First-principles data

formula & space group & method & remark & result & expt. \\
\hline
Zr$_{3}$Te & Amm2, #38 & PBEsol & - & mass per unit volume 7.14 g/cm3; energy above the convex hull of competing phases 199 meV/atom; density of states at the Fermi level 1.02 per eV per atom & - \\
Fm-3m CaS(100) on P3121 Te(10-10) & - & r2SCAN+rVV10 with HSE06 band edges & - & VBO (CaS relative to Te) -1.01 eV; CBO (CaS relative to Te) 1.97 eV & - \\
Tl$_{2}$Ge$_{2}$O$_{7}$ & P2$_{1}$/c, #14 & r²SCAN & - & mass per unit volume 7.31 g/cm3; energy above the convex hull of competing phases 30 meV/atom; E$_{coh}$ 4.21 eV atom⁻¹ & - \\
spinel Sn$_{2}$GeN$_{4}$ & - & r²SCAN & - & K$_{0}$ 203 GPa & - \\
R-3c Ga2O3(0001) on R-3 MgTiO3(0001) & - & r2SCAN+rVV10 & - & ideal work of separation 2.62 J/m2; shortest interatomic distance across the interface 2.09 Å; interface dipole barrier 2.01 eV & - \\
AlN/GaN interface on a (0001) GaN substrate & - & HSE06 + spin-orbit coupling & this method failed a lab check: barrier for holes & VBO (AlN relative to GaN) -0.487 eV & the interface of AlN with GaN: valence band offset = 0.7 eV (in size, XPS) \\
Ti2SiC & R-3m & r²SCAN & - & mass per unit volume 4.33 g/cm3; energy above the convex hull of competing phases 129 meV/atom; E$_{coh}$ 6.18 eV atom⁻¹; density of states at the Fermi level 0.44 per eV per atom & - \\
Pm-3m LaPd3(110) on F-43m AlSb(110) & - & r2SCAN+rVV10 & - & shortest interatomic distance across the interface 2.53 Å; interface dipole barrier -0.605 eV & - \\
cubic KMgF$_{3}$(100) deposited on tetragonal HfO$_{2}$(001) & - & r2SCAN+rVV10 & - & ideal work of separation 0.989 J/m2; shortest interatomic distance across the interface 1.91 Å; interface dipole barrier -1.55 eV & - \\
cubic K$_{2}$Se(111) contacted by hexagonal HfB$_{2}$(0001) & - & r2SCAN+rVV10 with HSE06 band edges & this method failed a lab check: a barrier's change between two metals on one substrate & Schottky barrier height for electrons 2.52 eV; Schottky barrier height for holes 0.442 eV & - \\
cubic CrN(100) contacted by tetragonal WSi$_{2}$(101) & - & r2SCAN+rVV10 with HSE06 band edges & this method failed a lab check: a barrier's change between two metals on one substrate & Schottky barrier height for electrons 0.701 eV; Schottky barrier height for holes 0.917 eV & - \\
Ca$_{2}$TbMgMn$_{3}$As$_{3}$O$_{3}$ & P4/nmm, #129 & r²SCAN & - & formation enthalpy -1.89 eV atom⁻¹ & - \\
TiGe$_{2}$/InP(100) contact & - & r²SCAN & - & interfacial energy γ 0.814 J/m2 & - \\
LaY$_{2}$BiTa$_{2}$O$_{12}$ & P2/c, #13 & r²SCAN & - & K$_{0}$ 139 GPa & - \\
RhSi/InGaAs$_{2}$(001) contact & - & r2SCAN with HSE06 band edges & this method failed a lab check: a barrier's change between two contacts on one III–V crystal; this method failed a lab check: a barrier's change between two nitrides or other such compounds on Si or Ge & Schottky barrier height for electrons -0.122 eV; Schottky barrier height for holes 0.641 eV & - \\
hexagonal ZnO(10-10) deposited on trigonal MgI$_{2}$(01-11) & - & r2SCAN+rVV10 & - & ideal work of separation 0.809 J/m2; shortest interatomic distance across the interface 1.96 Å; interface dipole barrier -0.513 eV & - \\